Computed values

We ran DFT (r2SCAN) on LaIrPdP₂ [P4/nmm] and found that its first-neighbor distance r(Ir–P) is 2.37 Å, its first-neighbor distance r(Pd–P) is 2.55 Å and its first-neighbor distance r(La–P) is 3.18 Å.
When Li₄As₂O₇ [P1̄] is calculated with DFT (r2SCAN), the first-neighbor distance r(As–O) is 1.66 Å and the first-neighbor distance r(Li–O) is 1.88 Å.